First-principles data

Calculations on the reaction [C2H3O2]* + MoCl5 → Cl* + [C2H3O2]MoCl4* at a full inhibitor layer of acetic acid (bound by AcOH + OH* → C2H3O2* + H2O; 5.4 per nm²) on amorphous Al2O3 surface with an OH density of 7.2 nm⁻² (A = 1.11 nm² per cell) with rev-vdW-DF2//r²SCAN+rVV10 (remark: not checked against measurements; one patch of a glass that a learned potential made; other bonds change too; the reference layer relaxed to a lower form; the slab has a lower form) yield a reaction energy (from the separated reactants to the adsorbed products) of 0.03 eV.
Calculations on the reaction Ru(EtCp)2 → C14H17Ru* + H* (by C-H scission; Ru(EtCp)2 = bis(ethylcyclopentadienyl)ruthenium) at a full inhibitor layer of pivalic acid (bound by tBuCOOH → C5H9O2* + ½ H2; 3.8 per nm²) on bare (0001) face of ruthenium (A = 1.57 nm² per cell) with r²SCAN+rVV10 (remark: not checked against measurements; the inhibitors move aside, over an unknown barrier) yield a reaction energy (from the separated reactants to the adsorbed products) of -0.14 eV.
Calculations on *Al(CH3CH(CH2)CH3)2(Me-amd) → *Al(CH3CH(CH2)CH3)2 + *Me-amd over CoAl(110) (Al/Co-terminated) (Me-amd: N,N'-dimethylacetamidinate) with r²SCAN+rVV10//rev-vdW-DF2 (remark: this method puts whole depositions too far uphill; the program warned about an electronic state; the slab's lower magnetic state isn't used) yield a reaction energy (each species adsorbed separately) of -0.45 eV.
Calculations on the reaction C4H12NOSi* + H2 → C4H13NOSi + H* at a full inhibitor layer of bis(dimethylamino)dimethylsilane (bound by SiMe2(NMe2)2 + H* → SiC4H12N* + C2H7N; 2.3 per nm²) on hydroxylated (-111) surface of monoclinic ZrO2, with 4.5 bridging OH groups per nm² (A = 1.33 nm² per cell) with r²SCAN+rVV10 (remark: this method missed its lab check on layers' densities and losses; other bonds change too) yield a reaction energy (from the separated reactants to the separated products) of 2.78 eV and a desorption energy of the gaseous product of 1.31 eV.
Calculations on the reaction [O]* + MoCp2H2 → H* + [O]MoH(C5H5)2 (MoCp2H2 = bis(cyclopentadienyl)dihydridomolybdenum) at a full inhibitor layer of acetic acid (bound by AcOH → C2H3O* + O* + ½ H2; 3.9 per nm²), less one molecule per cell, on bare (110) face of molybdenum (A = 1.54 nm² per cell) with optB88-vdW//r²SCAN+rVV10 (remark: not checked against measurements) yield a reaction energy (from the separated reactants to the separated products) of 2.27 eV.
Calculations on CH3CH2CHC* → CH3CHCHC* + H* on Al/Ir-terminated IrAl(110) with RPBE//rev-vdW-DF2 (remark: not checked against measurements) yield a reaction energy (each species adsorbed separately) of 0.43 eV.
With r²SCAN+rVV10//rev-vdW-DF2, we obtain for the reaction dmbd* → CH3C(CH2)C(CH2)CH2* + H* on Al-terminated RuAl(100) (dmbd: 2,3-dimethylbutadiene) (remark: not checked against measurements) a reaction energy (each species adsorbed separately) of 0.53 eV.
With r²SCAN+rVV10//rev-vdW-DF2, we obtain for the reaction Hf(N(CH3)2)(NH3)* → Hf(N(CH3)2)(NH2)* + H* on Hf/N-terminated HfN(100) (remark: this method puts whole depositions too far uphill; the program warned about an electronic state) a reaction energy (each species adsorbed separately) of -2.05 eV.
Calculations on the reaction SiH2* → SiH* + H* (decomposition of an adsorbed fragment; the group's H moves to a surface Si atom that is two bonds from its site) bridging the two atoms of one dimer (Si and Si) on otherwise clean Si(001)-2×1 under +1.5% in-plane strain (A = 2.44 nm² per surface cell) with r²SCAN+rVV10 (remark: not checked against measurements; the path was followed in a higher electronic state) yield a reaction energy of 0.05 eV.
Calculations on the reaction HCO* → CO* + H* on Rh(111) with RPBE//rev-vdW-DF2 (remark: not checked against measurements) yield a reaction energy (each species adsorbed separately) of -1.15 eV.
Calculations on the reaction O-[C3H9Si]* + Ti(NMe2)4 → O-Ti(NMe2)3* + [C3H9Si]NMe2 (Ti(NMe2)4 = tetrakis(dimethylamido)titanium) at a full inhibitor layer of (dimethylamino)trimethylsilane (bound by SiMe3(NMe2) + H* → SiC3H9* + C2H7N; 3.4 per nm²) on amorphous TiO2 with 4.1 OH per nm² (1.46 nm² cell) with rev-vdW-DF2//r²SCAN+rVV10 (remark: not checked against measurements; one patch of a glass that a learned potential made; the separated products may be too high) yield a reaction energy (from the separated reactants to the separated products) of -0.33 eV.
Calculations on the reaction CCC* → C2* + C* on Al-terminated Al3Ta(110) with optB88-vdW//rev-vdW-DF2 (remark: not checked against measurements) yield a reaction energy (each species adsorbed separately) of 2.13 eV.
With r²SCAN+rVV10//rev-vdW-DF2, we obtain for breakdown of Al(CH2CHCH2)(C2H5) already adsorbed on Al/Ni-terminated NiAl(110) into Al(C2H5)* and CH2CHCH2* (remark: this method puts whole depositions too far uphill) a reaction energy (each species adsorbed separately) of -0.06 eV.
Calculations on breakdown of CH3NCH already adsorbed on tungsten (110) into CH3N* and CH* with r²SCAN+rVV10//rev-vdW-DF2 (remark: not checked against measurements) yield a reaction energy (each species adsorbed separately) of -1.36 eV.
Calculations on the reaction O-[C5H13O2Si]* + HfCp(NMe2)3 → O-Hf(C5H5)(NMe2)2* + [C5H13O2Si]NMe2* (HfCp(NMe2)3 = (cyclopentadienyl)tris(dimethylamido)hafnium) at a full inhibitor layer of trimethoxy(propyl)silane (bound by Si(nPr)(OMe)3 + H* → SiC5H13O2* + CH4O; 2.5 per nm²), less one molecule per cell, on amorphous HfO2 surface with an OH density of 6.7 nm⁻² (A = 1.19 nm² per cell) with ωB97M-V//r²SCAN+rVV10 (remark: not checked against measurements; one patch of a glass that a learned potential made; other bonds change too) yield a reaction energy (from the separated reactants to the adsorbed products) of -0.32 eV.
Calculations on the splitting of adsorbed Al(CH3CH(CH2)CH3)Cl2 into surface-bound Al(CH3CH(CH2)CH3)Cl and one chlorine adatom on the Al/Rh-terminated (110) face of RhAl with RPBE//rev-vdW-DF2 (remark: this method puts whole depositions too far uphill) yield a reaction energy (each species adsorbed separately) of -0.08 eV.
With optB88-vdW//rev-vdW-DF2, we obtain for the reaction CH3OH* → CH3* + OH* on N/Ti-terminated TiN(100) (remark: not checked against measurements) a reaction energy (each species adsorbed separately) of -0.88 eV.
With rev-vdW-DF2, we obtain for Al–N(CH3)2 bond cleavage in Al(N(CH3)2)2F* giving Al(N(CH3)2)F* + N(CH3)2* on the Al termination of Al3Ti(110) (remark: this method puts whole depositions too far uphill) a reaction energy (each species adsorbed separately) of 0.15 eV.
Calculations on the reaction O-H* + Mo(NtBu)2(NMe2)2 → O-Mo(NtBu)(NHtBu)(NMe2)2* (Mo(NtBu)2(NMe2)2 = bis(tert-butylimido)bis(dimethylamido)molybdenum) on β-Si3N4(0001) surface with OH and NH densities of 6.0 and 6.0 nm⁻², respectively (A = 1.50 nm² per cell) with HSE06-D3(BJ)//r²SCAN+rVV10 (remark: not checked against measurements; the slab has a lower form) yield a reaction energy (from the separated reactants to the adsorbed products) of -1.20 eV.
With r²SCAN+rVV10//rev-vdW-DF2, we obtain for the reaction SiH2Cl* → SiH2* + Cl* on Si-terminated ZrSi2(021) (axes c < a < b) (remark: not checked against measurements) a reaction energy (each species adsorbed separately) of -0.69 eV.
With r²SCAN+rVV10, we obtain for the etch step *IrO + *O → IrO2(g) (the Ir is an adatom, and takes O from the terrace) on Ir(111) with 3.9 O per nm² on its terrace (1.02 nm² cell) (remark: not checked against measurements) a reaction energy (to the adsorbed products, before desorption) of 0.34 eV.
Calculations on CH3NH2* dissociation to CH3NH* + H* at the (0001) surface of cobalt with optB88-vdW//rev-vdW-DF2 (remark: not checked against measurements) yield a reaction energy (each species adsorbed separately) of 0.00 eV.
Calculations on the dissociation of CH3I* into CH3* and I* on Si-terminated hexagonal MoSi2(10-11) with r²SCAN+rVV10//rev-vdW-DF2 (remark: not checked against measurements; the surface itself rearranges) yield a reaction energy (each species adsorbed separately) of -2.02 eV.
Calculations on the reaction Mo(PhEt)2 → C16H19Mo* + H* (by C-H scission; Mo(PhEt)2 = bis(ethylbenzene)molybdenum) on bare Pt(111) (1.07 nm² cell) with optB88-vdW//r²SCAN+rVV10 (remark: not checked against measurements; a structure isn't fully relaxed; its electronic state is in doubt) yield a reaction energy (from the separated reactants to the adsorbed products, with the surface annealed) of -2.85 eV.
Calculations on the reaction HCHO* → CH2* + O* on Si-terminated C54-TiSi2(111) with RPBE//rev-vdW-DF2 (remark: not checked against measurements) yield a reaction energy (each species adsorbed separately) of -0.97 eV.
Calculations on the reaction SiH2OC(CH3)(CHC(CH3)(O))* → SiHOC(CH3)(CHC(CH3)(O))* + H* on Ni/Si-terminated NiSi(010) (axes b < a < c) with optB88-vdW//rev-vdW-DF2 (remark: not checked against measurements) yield a reaction energy (each species adsorbed separately) of -0.10 eV.
Calculations on the reaction N-H* + N-AlMe2* → (N)2AlMe* + CH4 (later ligand exchange; following N-H* + AlMe3 → N-AlMe2* + CH4; the grafted Al is bonded to one N and one NH2 of the surface) on AlN(10-10), outermost Al atoms each bonded to one NH2, outermost N atoms each bonded to one H (A = 0.93 nm² per surface cell) with RPBE//r²SCAN+rVV10 (remark: not checked against measurements) yield a reaction energy (to the separated products) of -0.06 eV, a reaction energy (to the separated products, at the best site found) of -0.44 eV, a reaction energy (to the adsorbed products, before desorption) of 0.09 eV and a desorption energy of the gaseous product of -0.15 eV.
Calculations on the reaction O-H* + HfCp(NMe2)3 → O-Hf(C5H5)(NMe2)2* + HNMe2 (HfCp(NMe2)3 = (cyclopentadienyl)tris(dimethylamido)hafnium) at a full inhibitor layer of methanesulfonic acid (bound by MeSO3H + OH* → CH3SO3* + H2O; 3.4 per nm²), less one molecule per cell, on amorphous SiO2 surface with an OH density of 4.1 nm⁻² (A = 1.45 nm² per cell) with r²SCAN+rVV10 (remark: not checked against measurements; one patch of a glass that a learned potential made; the slab has a lower form) yield a reaction energy (from the separated reactants to the separated products) of -0.58 eV.
Calculations on the reaction cyclo[C(CHCH3)CHCHCHCH]* → cyclo[C(CHCH2)CHCHCHCH]* + H* on Ni(111) with RPBE//rev-vdW-DF2 (remark: not checked against measurements) yield a reaction energy (each species adsorbed separately) of 0.11 eV.
Calculations on the reaction TiCpCl* → Ti(Cp)* + Cl* on Si-terminated TiSi(210) (axes b < c < a) with rev-vdW-DF2 (remark: this method puts whole depositions too far uphill) yield a reaction energy (each species adsorbed separately) of 0.98 eV.
With rev-vdW-DF2, we obtain for Cl transfer from Al(CH3CH(CH2)CH3)2Cl* to the Al/Sc-terminated Al3Sc(111) surface to give Al(CH3CH(CH2)CH3)2* and Cl* (remark: this method puts whole depositions too far uphill) a reaction energy (each species adsorbed separately) of -0.08 eV.
With r²SCAN+rVV10//rev-vdW-DF2, we obtain for the reaction SiHBr* → SiH* + Br* on Si-terminated NbSi2(10-12) (remark: not checked against measurements) a reaction energy (each species adsorbed separately) of -0.71 eV.